Calculated properties

We ran PBE on a nanosheet of ordered PbS₀.₅Se₀.₅ (+2% in-plane uniaxial strain perpendicular to the shortest lattice vector) (remark: doubtful) and found that its EA is 3.0 eV.
We ran r2SCAN on a nanosheet of SbScSeTe₂ (remark: doubtful) and found that its EA is 3.4 eV.
We ran HSEsol on a nanosheet of ordered W₀.₅Mo₀.₅Se₂ and found that its EA is 3.7 eV.
We ran PBE on a nanosheet of GeS and found that its EA is 3.3 eV.
When a sheet of MoSeTe (+1% biaxial strain in its plane) is calculated with LAK (remark: doubtful), the EA is 4.5 eV.
When a sheet of WMoS2Se2 (+3.2% biaxial strain in its plane) is calculated with PBE+rVV10L (remark: doubtful), the EA is 4.2 eV.
When a nanosheet of In₃Al₂GaSe₆ (under an in-plane biaxial strain of +1.5%) is calculated with WC (remark: doubtful), the EA is 4.5 eV.
When a nanosheet of In₂S₃ is calculated with LDA, the EA is 6.0 eV.